Calculated properties

- B5N4P (I-4m2): PBEsol calculated band-gap energy 0.27 eV
- LaYTl2S4 (P2/m), biaxially strained by +2.4% in the (001) plane, cell otherwise fixed: HSE06 calculated band-gap energy 2.32 eV
- Au2S (Pn-3m), uniaxial strain ∥ [111]: +0.8%: DD-r2SCANH calculated band-gap energy 3.25 eV
- CoCrF6 (R-3), using the CoWF6 cell parameters: HSE06 (remark: doubtful) calculated band-gap energy 1.81 eV
- Ba2InO3Br (P4/nmm), ε_biax = +2% in the (001) plane: evGW@r2SCAN calculated band-gap energy 3.53 eV
- Mn3Co4Ge (I4/mmm): HSE06 calculated band-gap energy 0.00 eV
- MgBi4O8 (P-1), ε_biax = +2% in the (001) plane: HISS calculated band-gap energy 2.57 eV
- ScAuGe (F-43m), ε = +1.6% along [111], all other strain components zero: evGW0@r2SCAN calculated band-gap energy 0.34 eV
- Hf3Nb5Ru4 (I4/mmm): LDA calculated band-gap energy 0.00 eV
- Ba2AlNbO6 (Fm-3m): DD-r2SCANH+SOC calculated band-gap energy 5.34 eV
- MgZn4S4Se (Imm2): optPBE-vdW calculated band-gap energy 1.85 eV
- Ca2CuNi2 (Immm): HSE06 calculated band-gap energy 0.00 eV
- 2H-CrS2, shear strain of +1.8% between the [11-20] and [0001] directions: r2SCANh calculated band-gap energy 1.31 eV
- B2 NiAl, ε = +2% along [110], all other strain components zero: revTPSS calculated band-gap energy 0.00 eV [experimental value: unstrained NiAl (CsCl structure, Pm-3m): band gap 0 eV (metallic, no gap)]
- CsLi2Br3 (P-4m2): PBEsol calculated band-gap energy 4.57 eV
- TiMo3CN3 (P3m1): HSE06 calculated band-gap energy 0.00 eV
- AuZn5 (P-62m), at 2.5 GPa: r2SCAN+SOC calculated band-gap energy 0.00 eV
- VNi2Al3 (P4/mmm): PBEsol+DMFT calculated band-gap energy 0.00 eV
- AlB3N4 (P-43m), uniaxial strain ∥ [110]: -1.5%: HSE06 calculated band-gap energy 4.82 eV
- Ga5N4P (R3m): HSE06 calculated band-gap energy 0.00 eV
- Cs2HgSnTe4 (I-42m): HSE06@PBE calculated band-gap energy 1.25 eV
- In3B2P2As3 (R3m): WC calculated band-gap energy 0.00 eV
- Au3CuAg2 (C2/m), uniaxial strain ∥ [010]: +3%: WC calculated band-gap energy 0.00 eV
- InAl2N3 (Cmc2_1): evGW0@r2SCAN calculated band-gap energy 3.82 eV
- TaNb2VN4 (Pmm2): PBEsol+DMFT calculated band-gap energy 0.00 eV
- B3N2P (Imm2), +1.2% biaxial strain in the (100) plane: evGW0@r2SCAN calculated band-gap energy 1.72 eV
- PbHg4S3Se2 (C2/m): EV93 calculated band-gap energy 0.00 eV
- Rh3Ir (Pm-3m), uniaxial strain ∥ [001]: -1.5%: HSE06 calculated band-gap energy 0.00 eV
- thortveitite-type In2Ge2O7: HISS calculated band-gap energy 5.14 eV [experimental value: band gap 4.43 eV]
- MgBe2As2 (P-3m1): HSE06 calculated band-gap energy 0.97 eV
- HgHfCl6 (R-3): r²SCAN calculated band-gap energy 2.55 eV
- Fe2CrCSn (P4/mmm), uniaxial strain ∥ [001]: +3%: r2SCAN+rVV10 calculated band-gap energy 0.00 eV